DFT results

1. amorphous In-Ga-Zn-O (In:Ga:Zn = 1:2:1), O atom (bonded to 2 In and 1 Ga at 1.85 to 2.11 Å), non-defective cell, melt-quench realization 1: LAK on r2SCAN geometries (remark: such values missed their lab check; a learned potential made the glass) ¹⁷O quadrupole coupling constant (C_Q) -4.03 MHz
2. 1T-HfS2 (P-3m1), B on Hf's site: hybrid DFT (HSE06) nearest-neighbor B-S distance (charge state +1) 1.83 Å, distance of the B atom from the lattice site, charge +1 1.34 Å, nearest-neighbor B-S distance (charge state -1) 1.84 Å, distance of the B atom from the lattice site, charge -1 1.23 Å
3. polar orthorhombic (Pca21) ZrO₂ with Al on 12.5% of the cation sites and compensating vacancies on 3.12% of the O sites, with the dopants filling adjacent cation planes in turn, normal to the polar phase's b axis, fully relaxed Zr₂₈Al₄O₆₂ supercell: r2SCAN+rVV10 (remark: the polar phase is strongly distorted) volume per cation site 33.19 Å³, average anion off-centring along the polar direction, relative to the fluorite sites 0.148 Å
4. interstitial N at the coincidence interface of RuAl(110) with Ti-terminated TiN(111), Γ = 1/1.64 atoms/nm², 13:21 interface supercell, twisted by 11.3°, TiN lattice strained 1.7% and -1.2%: DFT (r2SCAN) (remark: not checked against measurements; an idealized interface, with no sites tried inside the TiN; the conductor would break within itself first) free-surface segregation energy (interstitial, bulk RuAl reference, solute on the RuAl fracture face, negative = binding) -1.38 eV
5. reaction Ti(NH3)(Cp)* → Ti(NH2)(Cp)* + H* on N/Ti-terminated TiN(100): harmonic transition-state theory on r2SCAN+rVV10//rev-vdW-DF2 (remark: the same calculation in rev-vdW-DF2 missed its lab check on barriers) log10 kf(200 °C) in s⁻¹ 9.6, log10 kf(300 °C) in s⁻¹ 10.0, log10 kf(400 °C) in s⁻¹ 10.3, log₁₀(k_−1/s⁻¹), reverse step, per site with θ = 1 for each reacting adsorbate, T = 300 °C 0.8
6. A-type La₂O₃, fluorine substituting for oxygen, charge-state-specific ground-state geometry: DD-r2SCAN (remark: unreliable, as a carrier is only weakly bound; not checked against measurements) lowest principal elastic dipole moment at charge -1 and EF = Ev (positive sign: defect expands the lattice) 2.8 eV, median eigenvalue of Pij for q = -1 and EF = Ev (positive = lattice expansion) 8.4 eV, largest elastic dipole eigenvalue at charge -1, Fermi energy at the valence-band maximum (positive if the lattice expands) 8.4 eV
7. dissociation of gaseous GeH₂(NH₂)₂ into GeH₂(NH₂) and NH₂: CCSD(T)//ωB97X-D3(BJ) (remark: not checked against measurements) bond dissociation energy (BDE) at 0 K 3.64 eV
8. Nb on Ta's site in amorphous Ta2N, mean over sites: DFT (r2SCAN) (remark: a learned potential made the glass) atoms-in-molecules (AIM) charge on Nb 1.12 e, volume of the Bader basin of Nb 14.2 Å³, magnetic moment of Nb 0.0 Bohr magnetons, distance from Nb to its nearest neighbor 2.10 Å
9. clean molybdenum (110) surface, reaction [C4H7O]* + Mo(CO)6 → [C4H7O]Mo(CO)5* + CO at a full inhibitor layer of butanal (bound by butanal → C4H7O* + ½ H2; 5.9 per nm²), less one molecule per cell,, slab cell with a surface area of 1.54 nm²: rev-vdW-DF2//r2SCAN+rVV10 (remark: not checked against measurements; a higher saddle may lie on the way; an unconfirmed saddle) apparent barrier (transition state vs. separated reactants) 2.41 eV, activation barrier from the adsorbed state 2.73 eV
10. a free-standing (110) film of 5 cation layers cut from tetragonal (P42/nmc) ZrO2, indexed on a 3.6 × 3.6 × 5.2 Å cell, bare, held to its symmetry: one-shot HSE06 on r2SCAN+rVV10 orbitals and geometries (remark: not checked against measurements; keeps its phase only while its symmetry is held; the k-mesh can miss a band edge) average ionization potential of the two surfaces 8.16 eV, mean electron affinity of the two faces 3.39 eV, calculated bandgap energy (counting any surface states) 4.78 eV
11. amorphous InGaZnO4 (cooled at 3 K/ps), O atom (neighbours Ga at 1.79 Å (which has 4 O), Zn at 1.90 Å (4 O), In at 2.15 Å (6 O)), defect-free, quenched sample 5: LAK ΔSCF on r2SCAN geometries (remark: not checked against measurements; a learned potential made the glass) O 1s XPS binding energy shift vs. the mean over O atoms in the defect-free film 0.10 eV
12. aqueous-phase Si–Br bond breaking induced by the HF₂⁻ ion in Si(SiH₃)₃–Br (model cluster for halogen-etched silicon), associative pathway, 3 additional explicit waters, etchant concentration 1 mol/L: ωB97M-V/SMD//B3LYP-D4 (remark: this method missed its lab check; no saddle was found, so a constrained structure stands in for it) electronic energy of the first transition state (Si-F bond formation) relative to the separated reactants -27.5 kJ mol⁻¹, TS2 electronic energy (Si-Br bond breaks, vs. free reactants) -21.3 kJ mol⁻¹
13. amorphous In-Ga-Zn-O (In:Ga:Zn = 2:1:3), In atom (with a share of the trapped electrons; neighbours O at 2.14, 2.21 and 2.30 Å; nearest metal Zn at 2.83 Å; 2.73 Å from the defect) at interstitial H (charge -1; as a hydroxyl; nearest metals Zn at 2.5 Å, Zn at 2.5 Å, Zn at 2.6 Å, In at 2.7 Å and In at 2.7 Å): DFT (r2SCAN) (remark: not checked against measurements; a learned potential made the glass; metals trap two of the electrons, and in HSE06 such forms are almost never as stable as charge +1; includes a lasting rearrangement of the glass; without the cell's charged background, about 0.2 eV higher per unit of positive charge; with the core hole its sign may differ) initial-state chemical shift of the In 1s binding energy from its mean in the defect-free film 0.19 eV, defect-induced initial-state shift in the In 1s binding energy of the same atom 0.27 eV
14. hydroxylated m-HfO₂(-111) with terminal and bridging OH coverages of 2.3 and 2.3 nm⁻², C atom (bonded to 3 H and C; one of 3 alike) of intact adsorbed AlEt3, surface coverage 0.76 nm⁻²: PBEsol ΔSCF on r2SCAN+rVV10 geometries (remark: not checked against measurements; a bond of the surface opens) EB(C 1s) − EB(C 1s of C bonded to 3 H and C in gaseous AlEt3) -1.07 eV
15. bare Ru(0001), reaction [C2H5O]* + MoO2Cl2 → Cl* + [C2H5O]MoO2Cl at a full inhibitor layer of ethanol (bound by EtOH → C2H5O* + ½ H2; 5.7 per nm²), 1.57 nm² cell: optB88-vdW//r2SCAN+rVV10 (remark: not checked against measurements; a higher saddle may lie on the way; a lower path may exist; the top may be a constrained point on the way into the layer) apparent barrier (transition state vs. separated reactants) -0.25 eV
16. subsurface C interstitial at the Si-terminated Mo₃Si(110) surface, most stable subsurface site within 2.15 Å of the surface, 1.5 C per nm²: r2SCAN+rVV10 on rescaled rev-vdW-DF2 geometries (remark: the same calculation in rev-vdW-DF2 missed its lab check on pure metals) E_abs(C) relative to gas-phase CH₄ minus 2 H₂ (negative = energetically favorable) 2.81 eV, ΔE relative to on-surface C 0.17 eV
17. Cl_O in amorphous In-Zn oxide (In:Zn = 1:1), oxygen position formerly bound to four indium atoms at 2.10, 2.14, 2.17 and 2.18 Å, Fermi level at the bottom of the conduction band, relative to half a molecule each of Cl₂ and O₂: HISS (remark: a learned potential made the glass; not checked against measurements; one site in one model) E_form, charge state +1 2.14 eV
18. amorphous In-Ga-Zn-O (In:Ga:Zn = 1:1:4), Zn atom (bonded to 4 O; 3.83 Å from the defect) at interstitial H (charge -1; as a hydroxyl; nearest metals Zn at 2.4 Å, Zn at 2.5 Å, Ga at 2.5 Å, Ga at 2.8 Å and In at 3.2 Å): DFT (r2SCAN) (remark: such values missed their lab check; a learned potential made the glass; it may ionize in a larger cell; metals trap two of the electrons, and in HSE06 such forms are almost never as stable as charge +1; includes a lasting rearrangement of the glass; the sign means little, as η is near 1) ⁶⁷Zn NMR quadrupolar coupling parameter C_Q 24.1 MHz, electric-field-gradient (EFG) asymmetry η 0.91
19. polar dissociation of CH₂ClCH₂Cl(g) to CH₂Cl⁺ + CH₂Cl⁻ by electron collision, parent molecule: 1,2-dichloroethane: ωB97M-V//ωB97X-D3(BJ) (remark: not checked against measurements) thermodynamic threshold energy at 0 K 11.68 eV
20. gas-phase reaction Mo(MeCp)(CO)2(NO) + Si(OH)4 → Mo(OSi(OH)3)(CO)2(NO) + MeCpH, second reactant: a molecular model of a silanol, in a model with no Si-H; surface modeled: silica; MeCpH: 1-methylcyclopentadiene: PBE0-D3(BJ)//ωB97X-D3(BJ) (remark: not checked against measurements; the saddle lies below the separated products; another of the model's groups binds in the highest saddle, which may lie too low; part of the path wasn't followed, so the barrier may be higher) enthalpy of the singlet transition state relative to the separated reactants at 298 K 98.3 kJ mol⁻¹
21. aqueous equilibrium [Bi(H2O)8]³⁺ + C6H5O7³⁻ ⇌ [Bi(C6H5O7)(H2O)4] + 4 H2O, ligand, in any protonation state: citrate: ωB97M-V/SMD//B3LYP-D4 with 12 explicit outer waters (remark: this method missed its lab check; the method's mean absolute error on like measurements is 1.8 log units) common logarithm of the equilibrium binding constant at 25 °C 17.3, ΔG° of reaction at 25 °C -98.8 kJ mol⁻¹
22. RuAl (CsCl prototype), Σ3 (112)[1-10] symmetric tilt grain boundary, Cu on Al site, one impurity atom per 0.87 nm²: DFT-PBEsol (remark: not checked against measurements; a lower, rearranged form isn't counted) free-surface minus interface segregation energy per solute atom (Rice-Wang, negative = embrittling), with the most stable site on either fracture surface -0.09 eV
23. the aqueous cleavage of the Sn-O bond of Sn(OH)3-OSn(OH)3 (a cluster model of SnO2) by H2O2 (keeping its O-O bond), 3 further explicit waters, etchant at 1 mol/L, a path on which the metal first binds the new group: ωB97M-V/C-PCM//B3LYP-D4 (remark: this method missed its lab check; includes the metal's uptake of water; the metal may hold too few waters; forms with a further bridge, which can be much lower, were left out) ΔG of the product complex vs. separated reactants (25 °C) -29.4 kJ mol⁻¹
24. twin boundary along (433) in the β phase of tin: RPBE (remark: not checked against measurements; a lower structure may exist; the work of separation may be too high; may not be converged; the cut leaves faces that lie above the crystal's plain ones; may depend on the cell's size; the boundary is a wide layer) interfacial work of separation 0.48 J m-2
25. clean NiAl(110) slab, F atom (bonded to Si, and to Al of the surface) of intact adsorbed SiMe3F, surface coverage 1.08 nm⁻²: RPBE ΔSCF on r2SCAN+rVV10 geometries (remark: not checked against measurements; the hole is probably overscreened in this small cell) core-level F 1s binding-energy shift (relative to F bonded to Si in gaseous SiMe3F, after adding the adsorbate-free surface's work function) -0.28 eV
26. gas-phase abstraction from Zn(CH₃)₂ by OH to form Zn(CH₂)(CH₃) and H₂O: transition-state theory with Eckart tunneling on PW6B95-D3(BJ)//ωB97X-D3(BJ) (remark: overstated, as the saddle lies below the reactants) log₁₀[k∞(100 °C)/(cm³ molec⁻¹ s⁻¹)] -10.1, log₁₀[k∞(200 °C)/(cm³ molec⁻¹ s⁻¹)] -10.4, log₁₀[k∞(300 °C)/(cm³ molec⁻¹ s⁻¹)] -10.6, log₁₀[k∞(400 °C)/(cm³ molec⁻¹ s⁻¹)] -10.7
27. Pca2₁ HfO₂ with 6.25% Ca on cation sites, compensated by vacancies on 3.12% of O sites, (001) layer biaxially strained by +2%, one Hf₃₀Ca₂O₆₂ quasirandom cell, no configurational averaging: r2SCAN+rVV10 (remark: not checked against measurements) cell length a 5.346 Å, b-axis lattice parameter 5.123 Å, c-axis lattice parameter 5.026 Å
28. the aqueous cleavage of the Si-O bond of Si(CH3)3-OSiH3 (a cluster model of a low-k organosilicate) by water (helped by H3PO4), 3 further explicit waters, etchant at 1 mol/L, direct path with no adduct: LC-ωPBE-D3(BJ)/SMD//B3LYP-D4 (remark: this method missed its lab check; the change with temperature is unreliable) log10 of the Eyring rate constant per bond (s⁻¹) at 80 °C and 1 M etchant -3.6, log10 of the Eyring rate constant per bond (s⁻¹) at 160 °C and 1 M etchant -2.4
29. amorphous In-Ga-Zn-O (In:Ga:Zn = 3:2:1), O atom (bonded to 3 In and 1 Ga; 2.40 Å from the defect) at interstitial H (charge -1; as H on metal; nearest metals Ga at 1.8 Å, In at 2.0 Å, Zn at 2.4 Å, In at 2.5 Å and Ga at 2.8 Å): LAK on r2SCAN geometries (remark: such values missed their lab check; a learned potential made the glass; usually not the lowest form at this charge; includes a lasting rearrangement of the glass) ¹⁷O quadrupole coupling constant (C_Q) 2.03 MHz
30. vacuum-separated Hf₀.₅Zr₀.₅O₂ (-111) slab containing 6 cation layers and constructed from the monoclinic structure (space group P21/c), Hf and Zr in alternate planes, bare, doped with 2 N for O and 1 O vacancy per 44 Å² cell, dopants in the second cation layer: r2SCAN+rVV10 (remark: not checked against measurements; includes a move of the O vacancy to the surface) mean number of cations bound to N 4, average bond length around nitrogen 2.170 Å, average atoms-in-molecules (AIM) charge on nitrogen -1.71 e, nearest-neighbor N–N distance 3.34 Å, smallest separation between nitrogen and a vacant oxygen site 2.95 Å, average change in the vectors between bonded atoms far from any dopant 0.05 Å
31. the reaction Ir(acac)2* → Ir(CH3C(O)CC(CH3)O)(acac)* + H* on Ir(111), acac: acetylacetonate: r2SCAN+rVV10//rev-vdW-DF2 (remark: the same calculation in rev-vdW-DF2 missed its lab check) activation energy from the adsorbed reactant 0.56 eV
32. otherwise H-terminated Si(001)-2×1, band of the Si-H stretch of SiH2 bonded to C and Ge (2 modes per cell) at the reacting site after the step SiH3CH3(g) → SiH2CH3* + H* (at the two atoms of one dimer (bare Ge and bare Ge)), A_cell = 2.4 nm²: DFT-PBEsol (remark: not checked against measurements; the product may have lower forms; rough, from few k-points) IR band intensity per simulation cell (sum over both field directions parallel to the surface) 160 km/mol